Simulation summary

## Mg3Ni [P42/mnm]
DFT (r2SCAN) results
permittivity at 633 nm (ε1): -4.0
permittivity at 633 nm (ε2): 18